With PBEsol on r²SCAN geometries, we obtain for the (4,4) quadruple Shockley-type stacking fault on (0001) in hexagonal SiC (P63mc) (polytype 4H (Ramsdell), Zhdanov stacking sequence running towards the Si face) an electron potential-energy step across the fault, towards the cation face of -0.249 eV.
With r²SCAN+rVV10, we obtain for one NH3 molecule in amorphous SiOC (9 at.% C, no H, modeled as Si42C10O64) (at the migration bottleneck of one glass model, inside a ring with 9 Si and 9 O members, centred 2.38 Å from the nearest atom before gas insertion, tightest contact 2.22 Å from guest H to host O) (remark: the glass is a bond-switching model; for the intact gas, which may also react with the glass) a distance covered in the barrier-crossing hop of 3.7 Å, a max net atomic shift over the hop (glass atoms only) of 0.3 Å, an energy barrier for that single jump from its higher-energy side at coarser settings of 0.57 eV and a single-hop migration barrier from the deeper site (coarser settings) of 1.23 eV.
With PBEsol on HSE06 geometries, we obtain for a nitrogen-on-aluminum antisite defect in AlN (charge +3, spin 1/2, about Cs symmetry, nucleus: N with 4 Al at 1.86 to 1.91 Å, 2.9 Å from the atom with the most spin, mean of 2 alike) an a_iso(¹⁴N) of 2.43 MHz, a dipolar hyperfine coupling T of ¹⁴N (A∥ = A_iso + 2T) of 3.04 MHz, a ¹⁴N NQCC of -0.14 MHz and a Voronoi atomic spin population ρ of 0.056 electrons.
Calculations on the S–vacancy complex in cubic Ir (Fm-3m) (S adjacent to 8 Ir, relative to the vacancy-free host and S2 gas) with RPBE on rescaled r²SCAN geometries (remark: not checked against measurements) yield an energy of solution ΔE_sol (ZPE not included) of 1.92 eV and a dissolution energy with r2SCAN zero-point correction of 1.94 eV.
Calculations on H2O/freestanding 1L-MoS2 with V_S in the top S plane at a concentration of 1 per 16 sites of that plane (molecularly adsorbed at 0.72 per nm²) with ωB97M-V//r²SCAN+rVV10 (remark: not checked against measurements) yield a ΔE_ads (negative means binding) of -0.22 eV.
With ωB97M-V//ωB97X-D3(BJ), we obtain for gaseous TaCl5(PH3) (name: pentachloro(phosphine)tantalum) a Ta 5d contribution to the orbital occupied by the extra electron at the optimized anion geometry of 66 %, a Cl 3p contribution to the orbital occupied by the extra electron at the optimized anion geometry of 24 %, an excess-electron orbital weight outside the occupied free-atom shells (relaxed anion) of 7 % and a root-mean-square (RMS) radius of the orbital occupied by the extra electron in the geometry-optimized anion of 1.8 Å.
With ωB97M-V/SMD//B3LYP-D4, we obtain for the first intermediate in the aqueous cleavage of the Si-O bond of SiF3-OGe(OH)3 (a cluster model of SiGe's oxide) by water (helped by H3PO4) (3 further explicit waters, etchant at 1 mol/L, associative path; at this point: adduct) a Wiberg index of the scissile Si–O bond to the leaving group of 0.70, a q_IAO(central Si) of 2.00 e and a leaving-oxygen IAO charge of -0.97 e.
Calculations on t-HfO2:Ce (P42/nmc, Ce/total cations = 12.5%, dopants grouped on neighboring cation sites) (Hf28Ce4O64 supercell, zero stress) with DFT (LDA) (remark: the same calculation in r2SCAN+rVV10 missed its lab check; the tetragonal cell is distorted, and is tetragonal only on average; the cell is held, and may deform if free; functionals disagree widely) yield a mean strain-clamped static permittivity, electronic plus ionic of 49.4, a minimum principal value of the static relative permittivity tensor at fixed strain of 21.1, a middle eigenvalue of the static dielectric tensor at fixed strain of 62.4 and a maximum principal value of the clamped static dielectric tensor (constant strain) of 64.6.
With rev-vdW-DF2//r²SCAN+rVV10, we obtain for the reaction [C5H14NSi]* + Ru(EtCp)2 → EtCp* + [C5H14NSi]Ru(EtCp)* (Ru(EtCp)2 = bis(ethylcyclopentadienyl)ruthenium) at a full inhibitor layer of (dimethylamino)trimethylsilane (bound by SiMe3(NMe2) → SiC5H14N* + ½ H2; 2.0 per nm²) on clean molybdenum (110) surface (simulation cell cross-section 1.54 nm²) (remark: not checked against measurements; from a constrained structure, not a true saddle) a transition-state energy relative to the separated reactants of 3.85 eV and a transition-state energy relative to the adsorbed state of 4.51 eV.
Calculations on SiH4_ads → SiH3_ads + H_ads on silicon-terminated Mo5Si3(110) with harmonic transition-state theory on rev-vdW-DF2 (remark: this method missed its lab check on barriers; it probably has a faster way to split; only an estimate, as no saddle converged) yield a 200 °C forward rate constant, log10(k/s⁻¹) of 10.9, a 300 °C forward rate constant, log10(k/s⁻¹) of 11.3, a 400 °C forward rate constant, log10(k/s⁻¹) of 11.6, a log10 of the reverse rate constant in s⁻¹ at 300 °C, per site at unit coverages of 5.1 and a log10 of the reactive sticking coefficient at 300 °C of 0.0.
Calculations on gaseous SiCl2(OH) (name: dichloro(hydroxo)silicon) with PBE0-D3(BJ)//ωB97X-D3(BJ) (remark: not checked against measurements) yield an IE_v of 8.94 eV, an adiabatic ionisation energy of 7.60 eV, an EA_v of 1.35 eV, an adiabatic electron affinity of 2.44 eV and a vertical detachment energy (VDE) of the anion of 3.45 eV.
With detailed balance with unit sticking on RPBE//rev-vdW-DF2, we obtain for RhCl(CO)2 adsorbed on Rh(211) (remark: the same calculation in rev-vdW-DF2 missed its lab check on binding energies; some starts fell apart, so it may be short-lived) a log10(k_des/s⁻¹) at 200 °C of -10.0, a log10(k_des/s⁻¹) at 300 °C of -5.2 and a log10(k_des/s⁻¹) at 400 °C of -1.9.